Simulation summary

With rev-vdW-DF2//r²SCAN+rVV10, we obtain for N2O/OH:4H-SiC(0001), with each top-layer Si bonded to a single OH (coverage 1.02 per nm², intact) (remark: not checked against measurements; an idealized termination) an Ead (negative values indicate attraction to the surface) of -0.17 eV.
With RPBE, we obtain for the asymmetric 60° grain boundary (-3 3 -4)/(0 3 -1) in θ-CuAl2 (remark: not checked against measurements; sensitive to the k-points) an interfacial energy of the grain boundary of 0.26 J/m^2.
Calculations on interstitial Ru in amorphous Ga2O3 (charge +3, mean over cells) with PBEsol on r²SCAN geometries (remark: not checked against measurements; a learned potential made the glass; a saddle is unconfirmed; a lower path may be missing) yield a migration barrier over 10 Å from the lowest-energy site of 4.25 eV.
Calculations on an H atom (of a hydroxyl; nearest O at 0.985 and 1.73 Å; its O has Zn at 1.98 Å (which has 5 O), In at 2.06 Å (5 O)) at interstitial H (charge +1; as a hydroxyl; nearest metals Zn at 2.5 Å, In at 2.5 Å, In at 2.6 Å, Ga at 2.7 Å and In at 3.1 Å) in amorphous In-Ga-Zn oxide (In:Ga:Zn = 2:1:1) with r2SCAN (remark: such values missed their lab check, which had only other elements; a learned potential made the glass) yield a NQCC C_Q for ²H of 0.225 MHz and a ηQ of 0.10.
Calculations on the aqueous cleavage of the Si-N bond of Si(OH)2-NH in the ring Si(OH)2NH(SiH2NH) (a cluster model of silicon nitride) by acid hydrolysis with H3O⁺ (3 further explicit waters, etchant at 1 mol/L, associative path) with ωB97M-V/SMD//B3LYP-D4 (remark: this method missed its lab check) yield a relative Gibbs energy of the pre-reactive complex (25 °C, separated reactants as zero) of 0.5 kJ/mol, a Gibbs free energy of the first transition state (Si-O bond formation) relative to the separated reactants at 25 °C of 5.6 kJ/mol, a free-energy difference at 25 °C (first intermediate, an adduct, minus separated reactants) of -29.9 kJ/mol, a ΔG of the second intermediate vs. separated reactants (adduct, 25 °C) of -29.7 kJ/mol and a Gibbs free energy of the product complex relative to the separated reactants at 25 °C of -111.0 kJ/mol.
With r2SCAN, we obtain for TiN in Fm-3m (in shear on (111) along [-1-12], other stresses relaxed) a ρv² of the slowest elastic wave under 14% shear strain of 108.0 GPa.
Calculations on the etch step *TiBr + HBr(g) → *TiBr-Br + H (on 1 O) (HBr splitting its H-Br bond; once the site has reacted with 1 HBr) on bare rutile TiO2(110) (1.15 nm² cell) with RPBE//r²SCAN+rVV10 (remark: not checked against measurements; a barrierless path may exist; a higher saddle may lie on the way; a lower path may exist; sensitive to the slab's thickness; the saddle covers only a later part of the step) yield a forward activation barrier starting from the adsorbed reactant of 0.21 eV, a transition-state energy relative to the separated reactants of 0.46 eV and an overall activation barrier (maximum energy increase from any state to a subsequent one) of 0.46 eV.
Calculations on the Cu-C pair (Cu_i–C_O) in baddeleyite-type HfO2 (charge 0, at a 4-fold site of O, C1 symmetry, atom: the defect's C, with 1 Cu, 4 Hf and 4 O as neighbours) with r2SCAN yield a single-atom spring constant k_max along the stiffest direction with all other atoms clamped of 26.6 eV/Å², an intermediate principal value of the onsite force-constant tensor Φii (all other atoms clamped) of 19.1 eV/Å² and a self-force constant along the softest principal axis with the rest of the lattice frozen of 12.0 eV/Å².
Calculations on wurtzite AlN with B on 8.33% of the cation sites, with the dopants confined to every second basal plane (stress-free, Al44B4N48 cell, uniform polarization reversal through the layered hexagonal structure) with LDA (remark: the same calculation in r2SCAN+rVV10 missed its lab check; real films switch at far lower fields) yield an intrinsic coercive field from the maximum slope of the switching path, forward of 30.9 MV/cm and an intrinsic coercive field for backward switching, from the steepest slope of the energy path of 30.9 MV/cm.
With r²SCAN+rVV10, we obtain for a Br atom (in Br3Si; bonded to Si; one of 2 alike) of reacted SiBr4 (split into Br3Si (on Ni and Si) and Br (on Si)) on bare NiSi(010), in the setting Pnma, whose b is the shortest axis (coverage 0.89 per nm²) (remark: the thin slab distorts; the surface is metastable, as it has a lower form; other products may be lower) a bromine–silicon bond length of 2.21 Å and a height z (z = 0 at the top heavy atom of the adsorbate-free surface) of 3.8 Å.
With ωB97M(2)//PBE0-D3(BJ), we obtain for the gas-phase reaction PdCp(allyl) + H2O → PdCp(OH) + propene (remark: not checked against measurements; the saddle lies below the separated products; the products need a change of spin; the barrier from the reactants' complex may be much higher) a single-step enthalpy barrier at 298 K from separated reactants of 110.5 kJ/mol.
Calculations on Fe on Nb's site in Nb in Im-3m with r2SCAN (remark: it's magnetic in only some functionals) yield a point-defect relaxation volume from a 216-site supercell calculation of -7.1 Å3, a nearest defect atom–Nb distance of 2.80 Å, a QTAIM charge of the Fe defect atom of -0.72 e and a local magnetic moment of the Fe defect atom, positive when parallel to the cell's total moment of 2.19 Bohr magnetons.